DFT results

[r²SCAN-D4/SMD//B3LYP-D4] aqueous cleavage of the Hf-O bond of Hf(OH)3-OY(OH)2(H2O) (a cluster model of doped or mixed HfO2) by HF2⁻, 3 additional explicit water molecules, 1 M etchant, pathway in which the metal first binds the incoming group (remark: this method missed its lab check; no saddle was found, so a constrained structure stands in for it; includes the metal's uptake of water; the metal may hold too few waters; forms with a further bridge, which can be much lower, were left out): G(TS3, Hf-O breaking) − ΣG(isolated reactants) at 25 °C = -97.6 kJ mol⁻¹
[PBE0-D3(BJ)/SMD//B3LYP-D4] aqueous SiH(SiH3)2-H + OH⁻ reaction (Si-H cleavage, Si cluster model), 1 M etchant, 3 more waters treated explicitly, associative channel (remark: this method missed its lab check; in ωB97M-V/SMD it lies below a neighboring minimum, so is no barrier from that side): ΔG(TS3, H transfer) vs. separated reactants at 25 °C = 53.2 kJ mol⁻¹
[ωB97M-V/C-PCM//B3LYP-D4] Si(CH3)2(OH)–CH3 + H3O⁺(aq) (Si–C acid hydrolysis, low-k OSG cluster model), dissociative reaction path, 1 M etchant, 3 added explicit waters (remark: this method missed its lab check; no saddle was found, so a constrained structure stands in for it; probably too high, as the hydronium must stay beside the bond): ΔG‡ of TS3 for Si–O formation with H transfer at 25 °C, measured from the separated reactants = 123.5 kJ mol⁻¹
[PBE0-D3(BJ)/SMD//B3LYP-D4] the aqueous cleavage of the Ge-O bond of Ge(OH)3-OGeH3 (a cluster model of GeO2) by H2O2 (keeping its O-O bond), 3 further explicit waters, etchant at 1 mol/L, associative path (remark: this method missed its lab check; in ωB97M-V/SMD it lies below a neighboring minimum, so is no barrier from that side): ΔG(TS3, H transfer) vs. separated reactants at 25 °C = 48.6 kJ mol⁻¹
[ωB97M-V/C-PCM//B3LYP-D4] the aqueous cleavage of the Ga-P bond of Ga(OH)2(H2O)-PH2 (a cluster model of GaP) by HF, 6 further explicit waters, etchant at 1 mol/L, a path on which the metal first binds the new group (remark: this method missed its lab check; in ωB97M-V/SMD it lies below a neighboring minimum, so is no barrier from that side; includes the metal's uptake of water; the metal may hold too few waters): G(TS3, Ga-P breaking) − ΣG(isolated reactants) at 25 °C = -27.5 kJ mol⁻¹
[r²SCAN-D4/SMD//B3LYP-D4] aqueous-phase scission of the silicon–nitrogen bond in Si(NH2)3-N(CH3)SiH3 (a molecular model for SiCN) by the OH⁻ ion, 1 M etchant, 3 more waters treated explicitly, associative channel (remark: this method missed its lab check; in ωB97M-V/SMD it lies below a neighboring minimum, so is no barrier from that side): ΔG(TS3, H transfer) vs. separated reactants at 25 °C = 40.6 kJ mol⁻¹
[ωB97M-V/C-PCM//B3LYP-D4] aqueous Si-O scission with HF as the etching species (Si(OH)F2-OSi(OH)3 cluster for SiO2), 1 M etchant, 3 more waters treated explicitly, associative channel (remark: this method missed its lab check; in ωB97M-V/SMD it lies below a neighboring minimum, so is no barrier from that side): G(TS3, Si-O breaking) − ΣG(isolated reactants) at 25 °C = 26.4 kJ mol⁻¹
[LC-ωPBE-D3(BJ)/SMD//B3LYP-D4] Si–N bond cleavage in the silicon nitride cluster model Si(NH2)3-NHSiH3 by F⁻ with NH4⁺ in aqueous solution, associative mechanism, 3 additional explicit waters, preformed etchant complex at 1 mol/L (remark: this method missed its lab check; in ωB97M-V/SMD it lies below a neighboring minimum, so is no barrier from that side): G(TS3, Si-N breaking) − ΣG(isolated reactants) at 25 °C = 31.1 kJ mol⁻¹
[LC-ωPBE-D3(BJ)/SMD//B3LYP-D4] aqueous cleavage of the Sb-O bond of Sb(OH)2-OSb(OH)2 (a cluster model of the native oxide of a III-V compound of Sb) by HCl, associative mechanism, 3 additional explicit waters, preformed etchant complex at 1 mol/L (remark: this method missed its lab check; no saddle was found, so a constrained structure stands in for it): G(TS3, Sb-O breaking) − ΣG(isolated reactants) at 25 °C = 0.6 kJ mol⁻¹
[ωB97M-V/SMD//B3LYP-D4] OH⁻-mediated Si–N bond breaking in the Si(NH2)2F-NH2 cluster model of silicon nitride in water, 1 M etchant, 3 more waters treated explicitly, associative channel (remark: this method missed its lab check; in ωB97M-V/SMD it lies below a neighboring minimum, so is no barrier from that side): ΔG(TS3, H transfer) vs. separated reactants at 25 °C = -5.5 kJ mol⁻¹, free energy of the Si–N bond-breaking transition state TS4 relative to the isolated reactants at 25 °C = -7.4 kJ mol⁻¹
[ωB97M-V/C-PCM//B3LYP-D4] the aqueous cleavage of the Si-Si bond of SiH2(SiH3)-SiH3 (a cluster model of silicon) by F⁻, 1 further explicit water, etchant at 1 mol/L, associative path (remark: this method missed its lab check; no saddle was found, so a constrained structure stands in for it; with so few waters the separated reactants lie too high, so the etchant seems too reactive): Gibbs energy of the third activated complex (Si-O bond forming) minus the summed Gibbs energies of the individual reactants at 25 °C = 55.0 kJ mol⁻¹
[PBE0-D3(BJ)/SMD//B3LYP-D4] aqueous cleavage of the Si-Si bond of Si(OSiH3)(SiH3)2-SiH3 (a cluster model of silicon under its native oxide) by water, associative reaction in pure water with 3 more waters included explicitly (remark: this method missed its lab check; in ωB97M-V/SMD it lies below a neighboring minimum, so is no barrier from that side): free energy of the third transition state (3 hydrogen transfers) relative to the isolated reactants at 25 °C = 93.6 kJ mol⁻¹
[ωB97M-V/SMD//B3LYP-D4] aqueous Ga-P scission with H3PO4 as the etching species (Ga(OH)2(H2O)-PH2 cluster for GaP), 3 additional explicit water molecules, 1 M etchant, pathway in which the metal first binds the incoming group (remark: this method missed its lab check; in ωB97M-V/SMD it lies below a neighboring minimum, so is no barrier from that side; includes the metal's uptake of water; the metal may hold too few waters): G(TS3, Ga-P breaking) − ΣG(isolated reactants) at 25 °C = -26.6 kJ mol⁻¹
[DLPNO-CCSD(T)/CBS//B3LYP-D4 plus ωB97M-V/SMD solvation] the aqueous cleavage of the Si-Sn bond of SiF3-SnH3 (a cluster model of SiGeSn) by HF, 3 further explicit waters, etchant at 1 mol/L, associative path (remark: this method missed its lab check; no saddle was found, so a constrained structure stands in for it): ΔG‡ of TS3 for Si–O formation with H transfer at 25 °C, measured from the separated reactants = 49.7 kJ mol⁻¹
[ωB97M-V/C-PCM//B3LYP-D4] H2O2-induced Zr–N bond breaking without O–O dissociation at an oxidized zirconium nitride surface in water (cluster model: Zr(OH)3-NHZr(OH)3), 3 additional explicit water molecules, 1 M etchant, pathway in which the metal first binds the incoming group (remark: this method missed its lab check; in ωB97M-V/SMD it lies below a neighboring minimum, so is no barrier from that side; includes the metal's uptake of water; the metal may hold too few waters; forms with a further bridge, which can be much lower, were left out): ΔG‡ of TS3 for Zr–O formation with H transfer at 25 °C, measured from the separated reactants = -203.1 kJ mol⁻¹
[LC-ωPBE-D3(BJ)/SMD//B3LYP-D4] the aqueous cleavage of the Zr-O bond of Zr(OH)3-OSi(OH)3 (a cluster model of a silicate of Zr) by HCl, 3 further explicit waters, etchant at 1 mol/L, its parts already together, a path on which the metal first binds the new group (remark: this method missed its lab check; the vibrations don't confirm a saddle; includes the metal's uptake of water; the metal may hold too few waters; forms with a further bridge, which can be much lower, were left out): G(TS3, Zr-O breaking) − ΣG(isolated reactants) at 25 °C = -6.1 kJ mol⁻¹
[ωB97M-V/C-PCM//B3LYP-D4] aqueous cleavage of the Si-N bond of Si(NH2)2-NH in the ring Si(NH2)2NH(SiH2NH) (a cluster model of silicon nitride) by water, associative reaction in pure water with 3 more waters included explicitly (remark: this method missed its lab check; in ωB97M-V/SMD it lies below a neighboring minimum, so is no barrier from that side): Gibbs free energy of TS3 (Si-N bond cleavage and H transfer) relative to the separated reactants at 25 °C = -5.5 kJ mol⁻¹
[PBE0-D3(BJ)/SMD//B3LYP-D4] Ge-H bond cleavage in Ge(SiH3)(OH)2-H (a cluster model of SiGe) by F⁻ in aqueous solution, 1 M etchant, 3 more waters treated explicitly, associative channel (remark: this method missed its lab check; in ωB97M-V/SMD it lies below a neighboring minimum, so is no barrier from that side): ΔG(TS3, H transfer) vs. separated reactants at 25 °C = 123.6 kJ mol⁻¹
[r²SCAN-D4/SMD//B3LYP-D4] the aqueous cleavage of the Si-Ge bond of SiH3-GeH3 (a cluster model of SiGe) by F⁻, 3 further explicit waters, etchant at 1 mol/L, associative path (remark: this method missed its lab check; no saddle was found, so a constrained structure stands in for it): Gibbs energy of the third activated complex (Si-O bond forming) minus the summed Gibbs energies of the individual reactants at 25 °C = 67.0 kJ mol⁻¹
[LC-ωPBE-D3(BJ)/SMD//B3LYP-D4] splitting of the Si–N linkage of Si(OSiH3)(NH2)2-NHSiH3 (a molecular model of silicon oxynitride) by a molecule of HF in aqueous media, 1 M etchant, 3 more waters treated explicitly, associative channel (remark: this method missed its lab check; in ωB97M-V/SMD it lies below a neighboring minimum, so is no barrier from that side): ΔG(TS3, H transfer) vs. separated reactants at 25 °C = -33.3 kJ mol⁻¹
[ωB97M-V/C-PCM//B3LYP-D4] aqueous cleavage of the B-N bond of B(OH)2-NHBH2 (a cluster model of boron nitride) by acid hydrolysis with H3O⁺, 1 M etchant, 3 more waters treated explicitly, associative channel (remark: this method missed its lab check; in ωB97M-V/SMD it lies below a neighboring minimum, so is no barrier from that side; probably too high, as the hydronium must stay beside the bond): Gibbs free energy of TS3 (B-N bond cleavage and H transfer) relative to the separated reactants at 25 °C = 77.0 kJ mol⁻¹
[r²SCAN-D4/SMD//B3LYP-D4] OH⁻-induced splitting of the Si–Si linkage in SiH2(SiH3)-SiH3 (a molecular model of silicon) in water with N(CH3)4⁺ present, associative mechanism, 3 additional explicit waters, preformed etchant complex at 1 mol/L (remark: this method missed its lab check; in ωB97M-V/SMD it lies below a neighboring minimum, so is no barrier from that side): ΔG(TS3, H transfer) vs. separated reactants at 25 °C = 25.4 kJ mol⁻¹
[DLPNO-CCSD(T)/CBS//B3LYP-D4 plus ωB97M-V/SMD solvation] Si nitride Si-N bond cleavage by F⁻ (Si(OH)3-NH2 cluster, water as solvent), 1 further explicit water, etchant at 1 mol/L, associative path (remark: this method missed its lab check; in ωB97M-V/SMD it lies below a neighboring minimum, so is no barrier from that side; with so few waters the separated reactants lie too high, so the etchant seems too reactive): ΔG(TS3, H transfer) vs. separated reactants at 25 °C = 2.1 kJ mol⁻¹
[r²SCAN-D4/SMD//B3LYP-D4] aqueous Si-O scission with HF as the etching species (Si(OH)3-OSiH3 cluster for SiO2), 1 M etchant, 6 more waters treated explicitly, associative channel (remark: this method missed its lab check; in ωB97M-V/SMD it lies below a neighboring minimum, so is no barrier from that side): G(TS3, Si-O breaking) − ΣG(isolated reactants) at 25 °C = 39.2 kJ mol⁻¹
[ωB97M-V/SMD//B3LYP-D4] rupture of the Si–O linkage of Si(OSiH3)2F-OSiH3 (a molecular model of SiO2) on attack by HF together with HCl in water, associative mechanism, 3 additional explicit waters, preformed etchant complex at 1 mol/L (remark: this method missed its lab check; in ωB97M-V/SMD it lies below a neighboring minimum, so is no barrier from that side): G(TS3, Si-O breaking) − ΣG(isolated reactants) at 25 °C = 42.8 kJ mol⁻¹
[LC-ωPBE-D3(BJ)/SMD//B3LYP-D4] aqueous cleavage of the Si-Si bond of SiH3-SiH3 (a cluster model of silicon) by water (helped by ethylenediamine), 1 M etchant, 3 more waters treated explicitly, associative channel (remark: this method missed its lab check; in ωB97M-V/SMD it lies below a neighboring minimum, so is no barrier from that side): ΔG(TS3, H transfer) vs. separated reactants at 25 °C = 62.3 kJ mol⁻¹
[r²SCAN-D4/SMD//B3LYP-D4] HF-assisted hydrolysis of the Si–O bond in the SiO2 cluster model Si(OSiH3)(OH)2-OSiH3 in aqueous solution, 1 M etchant, 3 more waters treated explicitly, associative channel (remark: this method missed its lab check; in ωB97M-V/SMD it lies below a neighboring minimum, so is no barrier from that side): G(TS3, Si-O breaking) − ΣG(isolated reactants) at 25 °C = 83.1 kJ mol⁻¹
[LC-ωPBE-D3(BJ)/SMD//B3LYP-D4] aqueous cleavage of the Si-O bond of Si(OH)3-OSiH3 (a cluster model of SiO2) by water (helped by acetic acid), 1 M etchant, 3 more waters treated explicitly, associative channel (remark: this method missed its lab check; in ωB97M-V/SMD it lies below a neighboring minimum, so is no barrier from that side): ΔG(TS3, H transfer) vs. separated reactants at 25 °C = 73.2 kJ mol⁻¹
[PBE0-D3(BJ)/SMD//B3LYP-D4] aqueous Sc-N scission with H3PO4 as the etching species (Sc(OH)2(H2O)-NHSc(OH)2(H2O) cluster for ScN), 3 additional explicit water molecules, 1 M etchant, pathway in which the metal first binds the incoming group (remark: this method missed its lab check; no saddle was found, so a constrained structure stands in for it; includes the metal's uptake of water; the metal may hold too few waters; forms with a further bridge, which can be much lower, were left out): G(TS3, Sc-N breaking) − ΣG(isolated reactants) at 25 °C = -79.7 kJ mol⁻¹
[r²SCAN-D4/SMD//B3LYP-D4] rupture of the Si–O linkage of SiF3-OSi(OH)3 (a molecular model of SiO2) on attack by HF together with HCl in water, associative mechanism, 3 additional explicit waters, preformed etchant complex at 1 mol/L (remark: this method missed its lab check; in ωB97M-V/SMD it lies below a neighboring minimum, so is no barrier from that side): ΔG(TS3, H transfer) vs. separated reactants at 25 °C = 13.4 kJ mol⁻¹
[ωB97M-V/C-PCM//B3LYP-D4] Nb-N bond-breaking reaction in wet etching of an oxidized niobium nitride surface (modeled as the cluster NbO(OH)2-NHNbO(OH)2) by aqueous HF2⁻, 3 additional explicit water molecules, 1 M etchant, pathway in which the metal first binds the incoming group (remark: this method missed its lab check; no saddle was found, so a constrained structure stands in for it; includes the metal's uptake of water; the metal may hold too few waters; forms with a further bridge, which can be much lower, were left out): G(TS3, Nb-N breaking) − ΣG(isolated reactants) at 25 °C = -99.0 kJ mol⁻¹
[DLPNO-CCSD(T)/CBS//B3LYP-D4 plus ωB97M-V/SMD solvation] reaction Si(SiH3)2(OH)-SiH3 + F⁻ (Si-Si cleavage, aqueous, Si cluster model), 1 M etchant, 2 more waters treated explicitly, associative channel (remark: this method missed its lab check; in ωB97M-V/SMD it lies below a neighboring minimum, so is no barrier from that side): ΔG(TS3, H transfer) vs. separated reactants at 25 °C = 42.4 kJ mol⁻¹